| compound | space group | method | result |
|---|---|---|---|
| Ta3O7F | Cmmm | r2SCAN+rVV10 | theoretical density 8.49 g cm⁻³; formation energy ΔE_cp relative to the most competing phases -18 meV atom⁻¹; E_coh 7.37 eV per atom |
| Li3SrAg2 | P6/mmm | r2SCAN | theoretical density 4.07 g cm⁻³; formation energy ΔE_cp relative to the most competing phases 12 meV atom⁻¹; E_coh 2.21 eV per atom; electronic density of states at the Fermi level N(E_F) 0.41 per eV per atom |
| FeGaTe2 | C2/m | r2SCAN+rVV10 | theoretical density 5.66 g cm⁻³; formation energy ΔE_cp relative to the most competing phases 30 meV atom⁻¹; E_coh 3.48 eV per atom |
| PdAu2O4 | Cmmm | PBEsol | theoretical density 9.15 g cm⁻³ |
| Ba2Al2GeSi | P-6m2 | r2SCAN | theoretical density 4.22 g cm⁻³; formation energy ΔE_cp relative to the most competing phases 4 meV atom⁻¹; E_coh 3.82 eV per atom; electronic density of states at the Fermi level N(E_F) 0.46 per eV per atom |
| Os2AlSi | Fm-3m | PBE | theoretical density 13.68 g cm⁻³; formation energy ΔE_cp relative to the most competing phases 21 meV atom⁻¹; E_coh 6.58 eV per atom; electronic density of states at the Fermi level N(E_F) 0.48 per eV per atom |
| Li4Pd3Ag | P-6m2 | r2SCAN | theoretical density 6.62 g cm⁻³; formation energy ΔE_cp relative to the most competing phases 18 meV atom⁻¹; E_coh 3.02 eV per atom; electronic density of states at the Fermi level N(E_F) 0.24 per eV per atom |
| cadmium tetraiodomercurate (HgCdI4) | P-4m2 | vdW-DF-cx | theoretical density 5.68 g cm⁻³; formation energy ΔE_cp relative to the most competing phases 15 meV atom⁻¹ |
| MgBiSb2 | P4/mmm | r2SCAN+rVV10 | theoretical density 7.01 g cm⁻³; formation energy ΔE_cp relative to the most competing phases 170 meV atom⁻¹; E_coh 2.53 eV per atom; electronic density of states at the Fermi level N(E_F) 0.39 per eV per atom |
| Li7Be4Si3B | P-43m | r2SCAN | theoretical density 1.74 g cm⁻³; E_coh 3.09 eV per atom; electronic density of states at the Fermi level N(E_F) 0.208 per eV per atom |
| NaMn2SbSe | I4mm | r2SCAN+rVV10 | theoretical density 4.49 g cm⁻³; formation energy ΔE_cp relative to the most competing phases 73 meV atom⁻¹; E_coh 3.32 eV per atom |
| SrHg2Tl2 | I4/mmm | r2SCAN | theoretical density 10.00 g cm⁻³; formation energy ΔE_cp relative to the most competing phases 45 meV atom⁻¹; E_coh 1.67 eV per atom; electronic density of states at the Fermi level N(E_F) 0.44 per eV per atom |